Simulation summary

rev-vdW-DF2 gives CdGe<sub>2</sub>SiTe<sub>5</sub> (P3m1) (biaxial ε<sub>∥</sub> = -2.4%, (0001) plane) a lattice constant a of 4.035 Å, a lattice parameter c of 17.14 Å, a crystallographic density D<sub>x</sub> of 6.348 g/cm3, a mean NN distance of 2.865 Å, a distance from silicon to the closest atom in its first coordination shell of 2.750 Å and a longest Si–neighbour distance in the first coordination sphere of 2.989 Å. PBEsol predicts that a sheet of Hf<sub>2</sub>TiS<sub>6</sub> has a mean NN distance of 2.467 Å, a separation of the outermost nuclei along the surface normal of 2.954 Å, a lattice constant a of 3.529 Å, a lattice parameter b of 18.31 Å and a ⟨d⟩ from the Ti site to its 6 NNs of 2.435 Å. PBE0@PBE predicts that HfSnO4 (Cmmm) (+1.6% biaxial strain in the (001) plane) has a calculated E<sub>g</sub>^dir of 4.767 eV. PET-OMAD-S (machine-learned potential) predicts that Nb2CSi (Pmmn) has a mean atomic volume of 14 A^3/atom. rev-vdW-DF2 gives CdSnPCl (P3m1) a mean atomic volume of 24 A^3/atom. optB88-vdW gives ScNbSn<sub>4</sub> (I422) (biaxial ε<sub>∥</sub> = +0.75%, (110) plane) a calculated band gap of 0.0 eV. HSE06@PBE gives a sheet of WMoSe4 (+1.2% biaxial strain in its plane) (remark: doubtful: the step to a band edge, which was taken from another method's bands, may not hold here) a calculated band gap of 2.0 eV. PBEsol predicts that LaSb<sub>2</sub>FeO<sub>6</sub> (R3) has a mean atomic volume of 15 A^3/atom. MEAM (force field) gives MnFeCo2Ni4 (Pmm2) (+3.6% uniaxial strain along [001], other dimensions held) a strain energy per atom of 11.57 meV atom⁻¹ and a tension-positive uniaxial stress of 8.848 GPa. LDA gives ThCo<sub>2</sub>Ge<sub>2</sub> (P4/nmm) (moments aligned ferromagnetically) (remark: doubtful) a net magnetization of 0.0 μB per atom. PBE gives thallium lead iodide (TlPbI<sub>3</sub>) (Pm-3m) a wavenumber of the lowest-lying optical phonon at the Brillouin zone centre (negative if imaginary) of -37.79 1/cm and a refractive index difference n<sub>e</sub> − n<sub>o</sub> of 0.000. Experiment gives unstrained Al2O3 (sapphire, R-3c) a band gap of 9.0 eV (300 K). HSE06@PBE predicts that alumina (Al<sub>2</sub>O<sub>3</sub>) (R3m) (+2.4% [0001] uniaxial strain, lateral dimensions fixed) has a calculated band gap of 5.8 eV. PBE+D3 gives a sheet of SnSSe an average electron effective mass of 0.34 m0. PBEsol predicts that CoZnSi<sub>2</sub>As<sub>2</sub> (R3m) has a crystallographic density D<sub>x</sub> of 5.728 g/cm3, a mean NN distance of 2.419 Å, a lattice constant a of 3.889 Å, a lattice parameter c of 21.93 Å and a ⟨d⟩ from the Zn site to its 8 NNs of 2.642 Å. PET-OMat-S (machine-learned potential) predicts that WZ aluminum arsenide (in the GaAs lattice) has a wavenumber of the lowest-lying optical phonon at the Brillouin zone centre (negative if imaginary) of 75.79 1/cm. LDA predicts that Cs<sub>2</sub>CdSe<sub>2</sub>O<sub>6</sub> (R-3m) (remark: doubtful) has a m<sub>h</sub>* (harmonic average over directions) of 1.794 m0.